Simulation summary

alpha-Al2O3 (R-3c), Mo on Al's site, neutral, 3 unpaired electrons, 1e20 defects/cm³, averaged over directions
functional: HSE06 (partly with r²SCAN force constants) + T-matrix and Boltzmann transport
remark: the same calculation in r2SCAN missed its lab check; leaves out scattering by the defect's spin or reorientation
κ_lat at 300 K with boundary scattering (L = 20 nm): 11.0 W/(m·K)
κ_lat at 300 K with boundary scattering (L = 100 nm): 17.0 W/(m·K)
κ_lat at 300 K with boundary scattering (L = 1000 nm): 24.5 W/(m·K)

4H-SiC (P6₃mc), Ga-for-C substitution, 4H polytype, hexagonal (h) C site, charge -1, no free-carrier scattering, 1e20 defects/cm³, averaged over directions
functional: r²SCAN + T-matrix and Boltzmann transport
remark: this method missed its lab check on dopants that give free carriers; the defect's scattering is probably a little low
κ_L (300 K, defect IFC perturbation only): 274 W/(m·K)

wurtzite AlN (P6₃mc), interstitial H atom, charge -1, no free-carrier scattering, 1e20 defects/cm³
functional: r²SCAN + T-matrix and Boltzmann transport
remark: this method missed its lab check on dopants that give free carriers; the defect's scattering is probably a little low
κ_lat perpendicular to c at 300 K: 271 W/(m·K)
lattice thermal conductivity along the c axis at 300 K: 258 W/(m·K)

wurtzite GaN (P6₃mc), interstitial Cu atom, charge +1, no free-carrier scattering, 1e20 defects/cm³
functional: r²SCAN + T-matrix and Boltzmann transport
remark: this method missed its lab check on dopants that give free carriers; the defect's scattering is probably a little low
κ_lat perpendicular to c at 300 K: 109 W/(m·K)
lattice thermal conductivity along the c axis at 300 K: 107 W/(m·K)

β-Ga₂O₃ (C2/m), Ni-for-Ga substitution, octahedral Ga site, charge -1, 2 unpaired electrons, no free-carrier scattering, 1e20 defects/cm³, axes b < c < a
functional: PBEsol (partly with r²SCAN force constants) + T-matrix and Boltzmann transport
remark: the same calculation in r2SCAN missed its lab check on dopants that give free carriers; the defect's scattering is probably a little low; leaves out scattering by the defect's spin or reorientation
lattice contribution to the thermal conductivity parallel to a at 300 K: 12.4 W/(m·K)
phonon thermal conductivity in the b direction at 300 K: 20.6 W/(m·K)
lattice thermal conductivity perpendicular to the ab plane at 300 K: 16.3 W/(m·K)

zincblende InP, interstitial B atom, charge +1, no free-carrier scattering, 1e20 defects/cm³
functional: HSE06 (partly with r²SCAN force constants) + T-matrix and Boltzmann transport
remark: the same calculation in r2SCAN missed its lab check on dopants that give free carriers; the defect's scattering is probably a little low
phonon thermal conductivity at 300 K including only the defect's force-constant perturbation and not its mass: 22.2 W/(m·K)

beta-Si₃N₄, interstitial Fe atom, charge +1, 3 unpaired electrons, no free-carrier scattering, 1e20 defects/cm³
functional: HSE06 (partly with r²SCAN force constants) + T-matrix and Boltzmann transport
remark: the same calculation in r2SCAN missed its lab check on dopants that give free carriers; the defect's scattering is probably a little low; leaves out scattering by the defect's spin or reorientation; this method makes the pure crystal's conductivity far too high
κ_lat perpendicular to c at 300 K: 99.0 W/(m·K)
lattice thermal conductivity along the c axis at 300 K: 235 W/(m·K)

cubic AlSb, In-for-Al substitution, neutral, 1e20 defects/cm³
functional: HSE06 (partly with r²SCAN force constants) + T-matrix and Boltzmann transport
remark: the same calculation in r2SCAN missed its lab check
κ_lat at 300 K with boundary scattering (L = 20 nm): 5.33 W/(m·K)
κ_lat at 300 K with boundary scattering (L = 100 nm): 12.0 W/(m·K)
κ_lat at 300 K with boundary scattering (L = 1000 nm): 22.8 W/(m·K)

cubic C (Fd3̄m), substitutional Se atom, charge +2, no free-carrier scattering
functional: HSE06 (partly with r²SCAN force constants) + T-matrix and Boltzmann transport
remark: the same calculation in r2SCAN missed its lab check on dopants that give free carriers; from a small supercell, whose images affect the defect strongly
κ_L at 300 K with 1 × 10¹⁷ defects/cm³: 2590 W/(m·K)
lattice component of the thermal conductivity at 300 K with 1 × 10¹⁸ defects per cm³: 2390 W/(m·K)
lattice thermal conductivity κ_l (300 K, 1e19 defects/cm³): 1660 W/(m·K)
lattice contribution to the thermal conductivity at 300 K with 1 × 10²⁰ defects per cm³: 632 W/(m·K)

rhombohedral ZnInGaO₄ (R3m), oxygen vacancies, ordered model, (1 Zn + 3 In)-coordinated O site, neutral, 1e20 defects/cm³, averaged over directions
functional: PBEsol (partly with r²SCAN force constants) + T-matrix and Boltzmann transport
remark: the same calculation in r2SCAN missed its lab check; the real, disordered material conducts heat much less well; a lower structure may have been missed; this charge state may not be the stable one
κ_lat at 300 K with boundary scattering (L = 20 nm): 4.70 W/(m·K)
κ_lat at 300 K with boundary scattering (L = 100 nm): 7.20 W/(m·K)
κ_lat at 300 K with boundary scattering (L = 1000 nm): 10.6 W/(m·K)

c-BN, interstitial Si atom, neutral, 1e20 defects/cm³
functional: HSE06 (partly with r²SCAN force constants) + T-matrix and Boltzmann transport
remark: the same calculation in r2SCAN missed its lab check; from a small supercell, whose images affect the defect strongly
κ_lat at 300 K with boundary scattering (L = 20 nm): 49.1 W/(m·K)
κ_lat at 300 K with boundary scattering (L = 100 nm): 101 W/(m·K)
κ_lat at 300 K with boundary scattering (L = 1000 nm): 150 W/(m·K)

c-In₂O₃, Ga-for-In substitution, S6-symmetric In site, neutral
functional: PBEsol (partly with r²SCAN force constants) + T-matrix and Boltzmann transport
remark: the same calculation in r2SCAN missed its lab check
κ_L at 300 K with 1 × 10¹⁷ defects/cm³: 12.8 W/(m·K)
lattice component of the thermal conductivity at 300 K with 1 × 10¹⁸ defects per cm³: 12.8 W/(m·K)
lattice thermal conductivity κ_l (300 K, 1e19 defects/cm³): 12.8 W/(m·K)
lattice contribution to the thermal conductivity at 300 K with 1 × 10²⁰ defects per cm³: 12.4 W/(m·K)
κ_lat(300 K) at a defect concentration of 1×10²¹ cm⁻³: 10.5 W/(m·K)

diamond cubic Si (Fd-3m)
functional: PBEsol (partly with r²SCAN force constants) + Boltzmann transport (3- and 4-phonon scattering)
remark: only informally compared with measurements
phonon thermal conductivity of the isotopically pure crystal at 300 K: 137 W/(m·K)